formula	space group	case	theory	remark	mean change in bond length on relaxing from the ideal cut [%]	largest distance between nuclei across the wire [Å]
tetragonal copper dialuminide	I4/mcm	free-standing [110] nanowire (d = 1.35 nm), 84 atoms per repeat, as Al56Cu28	r2SCAN	-	-0.8	12.5
cubic rhodium silicide	P2$_{1}$3	free-standing [110] nanowire (d = 0.44 nm), 8 atoms per repeat, as Rh4Si4	r2SCAN	partly reconstructed from the ideal cut	0.6	3.6
Al3Sc	Pm-3m	free-standing 0.46 nm diameter [111] nanowire, 7 atoms per repeat, as Al5Sc2	r2SCAN	partly reconstructed from the ideal cut; magnetic here, unlike the bulk, perhaps spuriously	2.6	4.0
cubic gold	Fm$\bar{3}$m	free-standing [100] nanowire (d = 1.07 nm), 21 atoms per repeat	r2SCAN	-	-1.2	8.9
NbSi2	P6222	free-standing 0.45 nm diameter [10-10] nanowire, 9 atoms per repeat, as Nb3Si6	r2SCAN	partly reconstructed from the ideal cut	1.8	3.3
WSi2	I4/mmm	free-standing 0.63 nm diameter [001] nanowire, 18 atoms per repeat, as W6Si12	r2SCAN	-	-1.6	5.1
Pt	Fm-3m	free-standing 0.64 nm diameter [110] nanowire, 6 atoms per repeat	PBEsol	-	-1.9	5.4
RhAl	Pm-3m	free-standing 1.52 nm diameter [110] nanowire, 58 atoms per repeat, as Al29Rh29	r2SCAN	magnetic here, unlike the bulk, perhaps spuriously	-1.0	14.3
cubic aluminum	Fm$\bar{3}$m	free-standing [100] nanowire (d = 1.03 nm), 21 atoms per repeat	r2SCAN	-	-1.1	8.7
tetragonal niobium arsenide	I4$_{1}$md	free-standing [100] nanowire (d = 1.25 nm), 24 atoms per repeat, as Nb12As12	r2SCAN	partly reconstructed from the ideal cut; magnetic here, unlike the bulk, perhaps spuriously	3.9	12.1
Ir	Fm-3m	free-standing 0.81 nm diameter [111] nanowire, 24 atoms per repeat	r2SCAN	magnetic here, unlike the bulk, perhaps spuriously	-1.6	7.2
hexagonal tungsten carbide	P$\bar{6}$m2	free-standing [10$\bar{1}$0] nanowire (d = 0.46 nm), 8 atoms per repeat, as W4C4	r2SCAN	partly reconstructed from the ideal cut	-0.6	4.4
TiSi2	Fddd	free-standing 0.44 nm diameter [010] nanowire, with a the shortest axis and c the longest, 9 atoms per repeat, as Ti3Si6	r2SCAN	partly reconstructed from the ideal cut; magnetic here, unlike the bulk, perhaps spuriously	0.9	2.9
Co	P63/mmc	free-standing 0.45 nm diameter [0001] nanowire, 6 atoms per repeat	PBEsol	-	-4.0	2.6
hexagonal osmium	P6$_{3}$/mmc	free-standing [2$\bar{1}$$\bar{1}$0] nanowire (d = 1.53 nm), 36 atoms per repeat	r2SCAN	-	-1.1	14.5
cubic cobalt monosilicide	P2$_{1}$3	free-standing [111] nanowire (d = 0.42 nm), 10 atoms per repeat, as Co5Si5	r2SCAN	partly reconstructed from the ideal cut; magnetic here, unlike the bulk, perhaps spuriously	0.0	3.2
tetragonal tantalum arsenide	I4$_{1}$md	free-standing [100] nanowire (d = 1.01 nm), 16 atoms per repeat, as Ta8As8	r2SCAN	partly reconstructed from the ideal cut	3.2	9.9
cubic ruthenium monosilicide	Pm$\bar{3}$m	free-standing [100] nanowire (d = 0.81 nm), 12 atoms per repeat, as Ru6Si6	r2SCAN	magnetic here, unlike the bulk, perhaps spuriously	-2.2	7.0